a-Si3N4 surface bearing 4.3 NH2 groups and 4.3 NH groups per nm², reaction N-H* + MoO2Cl2 → N-MoO2Cl* + HCl at a full inhibitor layer of benzoic acid (bound by PhCOOH + NH2* → C7H5O2* + NH3; 4.3 per nm²), less one molecule per cell,, A = 1.16 nm² per cell by r2SCAN+rVV10 (remark: an unconfirmed saddle; one patch of a glass that a learned potential made; the slab has a lower form) → QTAIM charge of the reacting N atom at the transition state -1.96 e, QTAIM charge of the reacting H atom at the transition state 0.42 e, QTAIM charge of the reacting Mo atom at the transition state 2.49 e, QTAIM charge of the reacting Cl atom at the transition state -0.53 e